compound	space group	case	method	remark	result	experimental value
MnFeCoNi	P4mm	-	DFT (PBEsol)	doubtful	lattice constant c 6.996 Å	-
AlInN2	P3m1, no. 156	biaxially strained by +1% in the (10-10) plane	DFT (PBEsol)	-	lattice constant c 5.503 Å; density 5.397 g/cm³; mean distance to the nearest neighbour 1.960 Å; shortest distance from N to its first shell of neighbours 1.877 Å; longest distance from N to its first shell of neighbours 2.192 Å; strain normal to the (10-10) plane -0.769 %	-
2H-MoTe2	P63/mmc	+1% uniaxial strain along [11-20]	r²SCAN+rVV10	-	lattice constant c 14.18 Å; density 7.497 g/cm³; mean distance to the nearest neighbour 2.721 Å; shortest distance from Mo to its first shell of neighbours 2.721 Å; longest distance from Mo to its first shell of neighbours 2.729 Å; mean transverse strain -0.228 %	unstrained MoTe2 (hexagonal, P63/mmc): a = 3.52, c = 13.97 Å, density 7.7 g/cm³ (298 K)
Cu6PtRh	P-6m2, no. 187	biaxially strained by -2% in the (10-10) plane	DFT (PBE)	-	lattice constant c 4.188 Å; density 11.11 g/cm³; mean distance to the nearest neighbour 2.572 Å; shortest distance from Cu to its first shell of neighbours 2.557 Å; longest distance from Cu to its first shell of neighbours 2.768 Å; strain normal to the (10-10) plane 2.522 %	-
γ-AlTi	-	biaxially strained by +1.2% in the (100) plane	DFT (PBEsol)	-	lattice constant c 4.089 Å; density 3.880 g/cm³; mean distance to the nearest neighbour 2.771 Å; shortest distance from Ti to its first shell of neighbours 2.771 Å; longest distance from Ti to its first shell of neighbours 2.846 Å; strain normal to the (100) plane -0.789 %	AlTi (tetragonal P4/mmm): a = 2.831, c = 4.067 Å (phase in multiphase Ta-doped Ti-Al alloy, XRD Rietveld refinement); unstrained AlTi (γ, P4/mmm): density 3.83 g/cm³
Zr2BaSrO6	P4/mmm, no. 123	-0.75% strain applied along the [100] axis	r2SCAN meta-GGA	-	lattice constant c 8.368 Å; density 5.756 g/cm³; mean distance to the nearest neighbour 2.250 Å; shortest distance from Ba to its first shell of neighbours 2.946 Å; longest distance from Ba to its first shell of neighbours 2.996 Å; mean transverse strain 0.151 %	-
AlGa	R-3m, no. 166	-	DFT (PBEsol)	doubtful: the k-mesh, or the interpolation on it, may be too coarse	lattice constant c 13.61 Å; density 4.738 g/cm³; mean distance to the nearest neighbour 2.832 Å; shortest distance from Al to its first shell of neighbours 2.832 Å; longest distance from Al to its first shell of neighbours 2.937 Å	-
InSc2Y2N5	R3m, no. 160	biaxially strained by -4.5% in the (11-20) plane	DFT (PBE)	-	lattice constant c 38.65 Å; density 6.111 g/cm³; mean distance to the nearest neighbour 2.236 Å; shortest distance from Sc to its first shell of neighbours 2.183 Å; longest distance from Sc to its first shell of neighbours 2.340 Å; strain normal to the (11-20) plane 2.933 %	-